DFT results

compound & theory & activation energy from the adsorbed reactant [eV] \\
\hline
scission of CH₃CH(O)CH₂NC* into CH₂CH(O)CH₂NC* and H* on the (100) face of the δ phase of Ni₂Si terminated by Ni (axes b < a < c) & RPBE//rev-vdW-DF2 & 0.98 \\